DFT results

- monoclinic In3 N1 P2 in Cm, neutral vacancy on the In sublattice (V_In) (site 4 of 6), 36-atom cell, μ_i = μ_i(pure element): DFT (r2SCAN) formation energy 2.94 eV
- triclinic Al2 As1 In2 Sb3 in P1, neutral Sb antisite on the As site (Sb_As), 32-atom cell, μ_i = μ_i(pure element): PET-OMat-S (machine-learned potential) formation energy 0.30 eV
- rhombohedral As1 Ca2 I1 in R-3m, neutral I interstitial (I_i), 28-atom cell, μ_i = μ_i(pure element): hybrid DFT (HSE06) (remark: doubtful: it includes the strain energy of another functional's geometry) formation energy 1.51 eV
- tetragonal As2 In4 N1 P1 in P-42m, neutral vacancy on the N sublattice (V_N), 32-atom cell, μ_i = μ_i(pure element): r2SCAN+D3(BJ)-ATM formation energy 1.34 eV
- tetragonal Al3 Cu1 La2 Zn4 in P-4m2, neutral vacancy on the Zn sublattice (V_Zn) (site 3 of 3), 30-atom cell, μ_i = μ_i(pure element): DFT (r2SCAN) formation energy 1.42 eV
- tetragonal Ni1 Pt14 V1 in P4/mmm, neutral vacancy on the Pt sublattice (v_Pt) (site 4 of 5), 32-atom cell, μ_i = μ_i(pure element): PET-OMat-S (machine-learned potential) formation energy 1.05 eV
- cubic O12 Sr1 W4 in Im-3m, neutral C interstitial (C_i), 34-atom cell, μ_i = μ_i(pure element): vdW-DF2 (remark: doubtful: it includes the strain energy of another functional's geometry) formation energy 7.82 eV
- Sc3AsTe2 in C2/c, neutral Te-on-Sc antisite (site 2 of 2), 36-atom cell, from the pure elements: hybrid DFT (HSE06) (remark: doubtful: it includes the strain energy of another functional's geometry) formation energy 2.61 eV
- Nb5BGe3 in P63/mcm, neutral Nb vacancy (17-fold site), 36-atom cell, from the pure elements: hybrid DFT (HSE06) (remark: doubtful: it includes the strain energy of another functional's geometry) formation energy 3.04 eV
- monoclinic Al6 As1 N1 Sb4 in C2, neutral N interstitial (N_i), 36-atom cell, μ_i = μ_i(pure element): r2SCAN+D3(BJ)-ATM+SOC (remark: doubtful: it includes the strain energy of another functional's geometry) formation energy -0.74 eV
- cubic Al6 B1 Ga1 N8 in F-43m, neutral vacancy on the N sublattice (V_N) (next to 3 Al and 1 Ga), 32-atom cell, μ_i = μ_i(pure element): DFT-PBEsol formation energy 4.84 eV
- rhombohedral Ge9 Si7 in R3m, neutral vacancy on the Ge sublattice (V_Ge) (site 6 of 9), Ge-rich limit, 48-atom supercell: r2SCAN+rVV10 (remark: doubtful) formation energy 2.69 eV
- orthorhombic Au1 Li7 N2 in Cmmm, neutral vacancy on the Au sublattice (V_Au), 40-atom cell, μ_i = μ_i(pure element): SevenNet-0 (machine-learned potential) formation energy 0.91 eV
- orthorhombic Ba2 Cu1 F6 in Cmce, neutral vacancy on the F sublattice (V_F) (12-fold site), 36-atom cell, μ_i = μ_i(pure element): r2SCAN+D3(BJ)-ATM (remark: doubtful: it includes the strain energy of another functional's geometry) formation energy 4.31 eV
- orthorhombic Bi1 Cr2 O8 W1 in Cmmm, neutral vacancy on the Cr sublattice (V_Cr), 24-atom cell, μ_i = μ_i(pure element): DFT (r2SCAN) (remark: doubtful: it includes the strain energy of another functional's geometry) formation energy 7.46 eV
- trigonal C6 Mn2 N6 Ru1 in P-31m, neutral Ru antisite on the Mn site (Ru_Mn), 30-atom cell, μ_i = μ_i(pure element): DFT (r2SCAN) formation energy 3.34 eV
- rhombohedral Au1 Mn2 N1 in R-3m, neutral vacancy on the Mn sublattice (V_Mn), 28-atom cell, μ_i = μ_i(pure element): DFT-PBEsol formation energy 0.93 eV
- In1 Nb1 O3, neutral vacancy on the Nb sublattice (V_Nb) in a sheet, 30-atom cell, μ_i = μ_i(pure element): hybrid DFT (HSE06) (remark: doubtful: it includes the strain energy of another functional's geometry) formation energy 7.54 eV
- Cs2BaSn2Te4 in C2/m, neutral H interstitial, 27-atom cell, from the pure elements: MACE-MPA-0 (machine-learned potential) formation energy 0.46 eV
- SrBi2O6 in P63/mcm, neutral Li interstitial, 36-atom cell, from the pure elements: r2SCAN+D3(BJ)-ATM formation energy -2.57 eV
- double perovskite MgLa2GeO6, neutral vacancy on the O sublattice (V_O), 30-atom cell, μ_i = μ_i(pure element): hybrid DFT (HSE06) (remark: doubtful: it includes the strain energy of another functional's geometry) formation energy 5.37 eV
- monoclinic Mg1 O6 Y2 Zr1 in P21/c, neutral vacancy on the O sublattice (V_O) (site 2 of 3), 40-atom cell, μ_i = μ_i(pure element): DFT (r2SCAN) formation energy 6.99 eV
- monoclinic Ga3 N6 Sc2 Y1 in C2/m, neutral vacancy on the Ga sublattice (V_Ga) (site 1 of 2), 36-atom cell, μ_i = μ_i(pure element): r2SCAN+D3(BJ) formation energy 6.18 eV
- orthorhombic As2 Ga6 P3 Sb1 in Pmm2, neutral Sb antisite on the P site (Sb_P) (site 2 of 3), 24-atom cell, μ_i = μ_i(pure element): AM05 formation energy 0.71 eV